formula  space group  functional  result
triclinic C10H8ClNO  P-1, no. 2  r²SCAN+rVV10  electric field gradient Vzz at O 16.7 ×10²¹ V/m²; asymmetry parameter η of the O EFG tensor 0.98; absolute value of eQV_zz/h at the oxygen nucleus 10.3 MHz; maximum oxygen nuclear quadrupole resonance (NQR) frequency 2.74 MHz; electric field gradient Vzz at N -8.22 ×10²¹ V/m²; asymmetry parameter η of the N EFG tensor 0.02
trigonal InAlVF6  P312, no. 149  r²SCAN+U  electric field gradient Vzz at F -5.80 ×10²¹ V/m²; asymmetry parameter η of the F EFG tensor 0.92
tetragonal YNi4Al8  I4/mmm, no. 139  r²SCAN  electric field gradient Vzz at Y 1.73 ×10²¹ V/m²; asymmetry parameter η of the Y EFG tensor 0.00; electric field gradient Vzz at Ni -3.03 ×10²¹ V/m²; asymmetry parameter η of the Ni EFG tensor 0.33; absolute value of eQV_zz/h at the nickel nucleus 11.9 MHz; maximum nickel nuclear quadrupole resonance (NQR) frequency 6.04 MHz
monoclinic PdZrTe2  P21/c, no. 14  r²SCAN+rVV10  electric field gradient Vzz at Pd 6.86 ×10²¹ V/m²; asymmetry parameter η of the Pd EFG tensor 0.26; absolute value of eQV_zz/h at the palladium nucleus 109 MHz; maximum palladium nuclear quadrupole resonance (NQR) frequency 32.4 MHz; electric field gradient Vzz at Zr 7.60 ×10²¹ V/m²; asymmetry parameter η of the Zr EFG tensor 0.84
hexagonal SrPt  P63/mmc, no. 194  r²SCAN  electric field gradient Vzz at Sr 6.51 ×10²¹ V/m²; asymmetry parameter η of the Sr EFG tensor 0.00; absolute value of eQV_zz/h at the strontium nucleus 48.0 MHz; maximum strontium nuclear quadrupole resonance (NQR) frequency 8.00 MHz
tetragonal Ca2Pt4InGe3  P-4m2, no. 115  r²SCAN  electric field gradient Vzz at Ca 1.14 ×10²¹ V/m²; asymmetry parameter η of the Ca EFG tensor 0.36; absolute value of eQV_zz/h at the calcium nucleus 1.12 MHz; maximum calcium nuclear quadrupole resonance (NQR) frequency 0.237 MHz; electric field gradient Vzz at In -8.22 ×10²¹ V/m²; asymmetry parameter η of the In EFG tensor 0.00
CaScCu2Si2  P-3m1  r²SCAN  electric field gradient Vzz at Si 3.24 ×10²¹ V/m²; asymmetry parameter η of the Si EFG tensor 0.00
tetragonal MnIn5  I4/mcm, no. 140  r²SCAN  electric field gradient Vzz at Mn -2.50 ×10²¹ V/m²; asymmetry parameter η of the Mn EFG tensor 0.00; absolute value of eQV_zz/h at the manganese nucleus 19.9 MHz; maximum manganese nuclear quadrupole resonance (NQR) frequency 5.98 MHz
tetragonal CuZn2MnSe4  I-42m, no. 121  r²SCAN  electric field gradient Vzz at Se -2.34 ×10²¹ V/m²; asymmetry parameter η of the Se EFG tensor 0.70
monoclinic Sr4PI5  C2/m, no. 12  r²SCAN+rVV10  electric field gradient Vzz at P -0.38 ×10²¹ V/m²; asymmetry parameter η of the P EFG tensor 0.27
MgZr3  P4/mmm  r²SCAN  electric field gradient Vzz at Mg -1.00 ×10²¹ V/m²; asymmetry parameter η of the Mg EFG tensor 0.00; absolute value of eQV_zz/h at the magnesium nucleus 4.83 MHz; maximum magnesium nuclear quadrupole resonance (NQR) frequency 1.45 MHz
tetragonal La2Pd2Ga  P4/mbm, no. 127  r²SCAN  electric field gradient Vzz at La -3.33 ×10²¹ V/m²; asymmetry parameter η of the La EFG tensor 0.62; absolute value of eQV_zz/h at the lanthanum nucleus 16.6 MHz; maximum lanthanum nuclear quadrupole resonance (NQR) frequency 3.41 MHz; electric field gradient Vzz at Pd 12.6 ×10²¹ V/m²; asymmetry parameter η of the Pd EFG tensor 0.62
triclinic C10H10CoF6O5  P-1, no. 2  r²SCAN+rVV10  electric field gradient Vzz at Co 11.9 ×10²¹ V/m²; asymmetry parameter η of the Co EFG tensor 0.56; absolute value of eQV_zz/h at the cobalt nucleus 121 MHz; maximum cobalt nuclear quadrupole resonance (NQR) frequency 25.1 MHz
trigonal CsCdInCl6  P312, no. 149  r²SCAN+rVV10  electric field gradient Vzz at In -0.29 ×10²¹ V/m²; asymmetry parameter η of the In EFG tensor 0.00; absolute value of eQV_zz/h at the indium nucleus 5.44 MHz; maximum indium nuclear quadrupole resonance (NQR) frequency 0.907 MHz; electric field gradient Vzz at Cl -9.74 ×10²¹ V/m²; asymmetry parameter η of the Cl EFG tensor 0.87
trigonal AcAlWO6  P-31c, no. 163  r²SCAN  electric field gradient Vzz at W 2.90 ×10²¹ V/m²; asymmetry parameter η of the W EFG tensor 0.00; electric field gradient Vzz at O 2.02 ×10²¹ V/m²; asymmetry parameter η of the O EFG tensor 0.31; absolute value of eQV_zz/h at the oxygen nucleus 1.25 MHz; maximum oxygen nuclear quadrupole resonance (NQR) frequency 0.368 MHz
Tl3Bi2NpTe6  C2/m  r²SCAN+rVV10  electric field gradient Vzz at Bi -6.89 ×10²¹ V/m²; asymmetry parameter η of the Bi EFG tensor 0.19; absolute value of eQV_zz/h at the bismuth nucleus 70.3 MHz; maximum bismuth nuclear quadrupole resonance (NQR) frequency 11.7 MHz
orthorhombic Au8In2Al  Immm, no. 71  r²SCAN  electric field gradient Vzz at In -10.9 ×10²¹ V/m²; asymmetry parameter η of the In EFG tensor 0.05; absolute value of eQV_zz/h at the indium nucleus 203 MHz; maximum indium nuclear quadrupole resonance (NQR) frequency 33.9 MHz; electric field gradient Vzz at Al 2.40 ×10²¹ V/m²; asymmetry parameter η of the Al EFG tensor 0.84
CaCeF6  Fm-3m  r²SCAN  electric field gradient Vzz at Ca 0.00 ×10²¹ V/m²; electric field gradient Vzz at Ce 0.00 ×10²¹ V/m²; electric field gradient Vzz at F 3.94 ×10²¹ V/m²; asymmetry parameter η of the F EFG tensor 0.00
orthorhombic FeH2Cl2  Cccm, no. 66  r²SCAN+U+rVV10  electric field gradient Vzz at Fe 18.1 ×10²¹ V/m²; asymmetry parameter η of the Fe EFG tensor 0.49; electric field gradient Vzz at H 3.21 ×10²¹ V/m²; asymmetry parameter η of the H EFG tensor 0.01; absolute value of eQV_zz/h at the hydrogen nucleus 0.222 MHz; maximum hydrogen nuclear quadrupole resonance (NQR) frequency 0.167 MHz
La2Pd3Ag  Pnma  r²SCAN  electric field gradient Vzz at Ag 2.54 ×10²¹ V/m²; asymmetry parameter η of the Ag EFG tensor 0.90
monoclinic MgPd2Ag2  C2/m, no. 12  r²SCAN  electric field gradient Vzz at Mg 0.69 ×10²¹ V/m²; asymmetry parameter η of the Mg EFG tensor 0.06; absolute value of eQV_zz/h at the magnesium nucleus 3.30 MHz; maximum magnesium nuclear quadrupole resonance (NQR) frequency 0.989 MHz; electric field gradient Vzz at Pd -2.87 ×10²¹ V/m²; asymmetry parameter η of the Pd EFG tensor 0.97
tetragonal Ti2FeNiIr2In2  P-4m2, no. 115  r²SCAN  electric field gradient Vzz at Ti -0.87 ×10²¹ V/m²; asymmetry parameter η of the Ti EFG tensor 0.85; absolute value of eQV_zz/h at the titanium nucleus 5.18 MHz; maximum titanium nuclear quadrupole resonance (NQR) frequency 1.03 MHz; electric field gradient Vzz at Fe -0.09 ×10²¹ V/m²; asymmetry parameter η of the Fe EFG tensor 0.00
CaNi2In3  Cmcm  r²SCAN  electric field gradient Vzz at Ca -2.99 ×10²¹ V/m²; asymmetry parameter η of the Ca EFG tensor 0.18; absolute value of eQV_zz/h at the calcium nucleus 2.95 MHz; maximum calcium nuclear quadrupole resonance (NQR) frequency 0.630 MHz; electric field gradient Vzz at Ni 1.03 ×10²¹ V/m²; asymmetry parameter η of the Ni EFG tensor 0.01
Y3Mg4Cu2  C2/m  r²SCAN  electric field gradient Vzz at Cu 2.55 ×10²¹ V/m²; asymmetry parameter η of the Cu EFG tensor 0.94; absolute value of eQV_zz/h at the copper nucleus 13.6 MHz; maximum copper nuclear quadrupole resonance (NQR) frequency 7.71 MHz
Na2YReN4  I212121  r²SCAN  electric field gradient Vzz at Y -8.68 ×10²¹ V/m²; asymmetry parameter η of the Y EFG tensor 0.19; electric field gradient Vzz at Re -36.2 ×10²¹ V/m²; asymmetry parameter η of the Re EFG tensor 0.08; absolute value of eQV_zz/h at the rhenium nucleus 1697 MHz; maximum rhenium nuclear quadrupole resonance (NQR) frequency 508 MHz
C22H28Cl6O2Sn2  P-1  r²SCAN+rVV10  electric field gradient Vzz at Sn -24.1 ×10²¹ V/m²; asymmetry parameter η of the Sn EFG tensor 0.27; electric field gradient Vzz at O -18.1 ×10²¹ V/m²; asymmetry parameter η of the O EFG tensor 0.70; absolute value of eQV_zz/h at the oxygen nucleus 11.2 MHz; maximum oxygen nuclear quadrupole resonance (NQR) frequency 3.12 MHz
tetragonal CaCu2In9  I41/amd, no. 141  r²SCAN  electric field gradient Vzz at Ca 0.26 ×10²¹ V/m²; asymmetry parameter η of the Ca EFG tensor 0.00; absolute value of eQV_zz/h at the calcium nucleus 0.255 MHz; maximum calcium nuclear quadrupole resonance (NQR) frequency 0.055 MHz; electric field gradient Vzz at Cu -2.21 ×10²¹ V/m²; asymmetry parameter η of the Cu EFG tensor 0.85
monoclinic Sc6AgZn3  P21/m, no. 11  r²SCAN  electric field gradient Vzz at Ag 3.82 ×10²¹ V/m²; asymmetry parameter η of the Ag EFG tensor 0.60
Hg2(HF2)F3  Cmcm  r²SCAN  electric field gradient Vzz at H 0.84 ×10²¹ V/m²; asymmetry parameter η of the H EFG tensor 0.17; absolute value of eQV_zz/h at the hydrogen nucleus 0.058 MHz; maximum hydrogen nuclear quadrupole resonance (NQR) frequency 0.046 MHz
W2RuB2  Immm  r²SCAN  electric field gradient Vzz at W -9.35 ×10²¹ V/m²; asymmetry parameter η of the W EFG tensor 0.02; electric field gradient Vzz at Ru 5.76 ×10²¹ V/m²; asymmetry parameter η of the Ru EFG tensor 0.22; absolute value of eQV_zz/h at the ruthenium nucleus 64.0 MHz; maximum ruthenium nuclear quadrupole resonance (NQR) frequency 19.0 MHz
monoclinic VTeSe  C2/m, no. 12  r²SCAN+rVV10  electric field gradient Vzz at Se -7.31 ×10²¹ V/m²; asymmetry parameter η of the Se EFG tensor 0.05
CaFe4As3  Pnma  r²SCAN  electric field gradient Vzz at Ca 1.26 ×10²¹ V/m²; asymmetry parameter η of the Ca EFG tensor 0.88; absolute value of eQV_zz/h at the calcium nucleus 1.25 MHz; maximum calcium nuclear quadrupole resonance (NQR) frequency 0.245 MHz